formula & symmetry & system & functional & remark & electron affinity χ [eV] \\
\hline
olivine Mg$_2$GeO$_4$(010) slab & - & terminated by a half layer of Mg over O, from the bulk band edges & HSE06 & - & 2.59 \\
Mg2HgZnSe4 & I-42m & (102) surface, ending in Mg2HgZnSe4 over Mg2HgZnSe4, from the bulk band edges & r2SCAN+rVV10 & - & 4.57 \\
ZnBe3O4 & I-42m & (103) surface, ending in half a plane of O over Be, from the bulk band edges & HSE06 & - & 1.66 \\
Ag$_2$ZnSiO$_4$(011) slab & Pc, monoclinic & terminated by a half layer of Ag over ZnO, from the bulk band edges & HSE06 & - & 4.96 \\
LaPO4 & P21/c & (010) surface, ending in O over O and LaPO, from the bulk band edges & r2SCAN & - & 1.96 \\
cubic BaCl$_2$(110) slab & Fm-3m, cubic & terminated by a half layer of BaCl$_2$ over BaCl$_2$, from the bulk band edges & HSE06 & - & 0.61 \\
Ba$_2$Yb(BO$_3$)$_2$Cl(10-1) slab & P2$_1$/m, monoclinic & terminated by Ba (out of BaO) over O, O (out of BaO) and B, from the bulk band edges & r2SCAN & - & 3.07 \\
Sr$_3$AlHO$_4$(100) slab & I4/mcm, tetragonal & terminated by Sr over 2 O, from the bulk band edges & r2SCAN & The ionisation energy lies outside the usual range, so it may be wrong; The electron affinity lies outside the usual range, so it may be wrong & -3.70 \\
Sr$_3$Mg$_2$Cu$_2$P$_4$(0001) slab & P-3m1, trigonal & terminated by Mg over P, from the bulk band edges & r2SCAN & - & 2.11 \\
Zr6O11 & Pmm2 & (010) surface, ending in Zr3O6 over Zr3O5, from the bulk band edges & r2SCAN & - & 2.15 \\
K$_2$Cu$_3$(SeO$_3$)$_4$(01-1) slab & P-1, triclinic & terminated by O over Se, from the bulk band edges & HSE06 & - & 3.46 \\
Bi$_2$S$_6$O$_{21}$(001) slab & P-1, triclinic & terminated by O over O and S, from the bulk band edges & r2SCAN & - & 4.56 \\
tetragonal AgTaO$_3$(201) slab & - & terminated by a half layer of AgO over O, from the bulk band edges & r2SCAN & - & 4.05 \\
LaCu$_3$Fe$_4$O$_{12}$(100) slab & Im-3, cubic & terminated by a half layer of Fe over 2 O, from the bulk band edges & r2SCAN+U & - & 5.48 \\
BaLu$_2$O$_4$(100) slab & Fd-3m, cubic & terminated by a half layer of Ba over 2 O, from the bulk band edges & HSE06 & - & 0.59 \\
BaSr(O2)2 & C2/m & (010) surface, ending in BaSr(O2)2 over BaSr(O2)2, from the bulk band edges & HSE06 & - & -0.17 \\
Ba$_3$P$_2$(110) slab & I-42d, tetragonal & terminated by a half layer of P over Ba, from the bulk band edges & HSE06 & - & 2.59 \\
Cd$_2$Zn$_2$Te$_3$Se(11-1) slab & C2, monoclinic & terminated by Te over CdZn, from the bulk band edges & HSE06 & - & 3.96 \\
La$_2$CuSbS$_5$(100) slab & Ima2, orthorhombic & terminated by a half layer of S over LaCu, from the bulk band edges & r2SCAN & - & 4.33 \\
NiPtF6 & R-3 & (01-12) surface, ending in half a plane of F over 2 F and NiPt, from the bulk band edges & HSE06 & - & 5.76 \\
Ce$_4$NS$_3$Cl$_3$(010) slab & Cmc2$_1$, orthorhombic & terminated by S over 2 Cl, from the bulk band edges & r2SCAN & - & 3.66 \\
BiGaAl$_2$O$_6$(001) slab & C2/c, monoclinic & terminated by O over O and Al, from the bulk band edges & r2SCAN & - & 3.39 \\
PdS2O7 & P21/c & (001) surface, ending in O (out of SO3) over SO2 (out of SO3) and O, from the bulk band edges & r2SCAN & - & 6.08 \\
CdZn$_2$O$_3$(33-1) slab & Cc, monoclinic & terminated by O over CdZn$_2$O, from the bulk band edges & r2SCAN & - & 5.44 \\